Simulation summary

Compound & Space group & Case & Functional & Remark & Atomic volume [Å³/atom] \\
\hline
hexagonal PbTaTe$_{3}$ & P6$_{3}$/mmc & at 3 GPa & SevenNet-0 (machine-learned potential) & doubtful: it relaxed to a cell whose proportions differ from the given one's by over 8% & 29 \\
defect chalcopyrite mercury gallium selenide & - & - & MACE-MPA-0 (machine-learned potential) & - & 27 \\
B2 MnAu & Pm$\bar{3}$m & - & AM05 & - & 15 \\
rhombohedral Al$_{4}$Ga$_{3}$Sb$_{5}$As$_{2}$ & R3m & - & PBEsol & - & 27 \\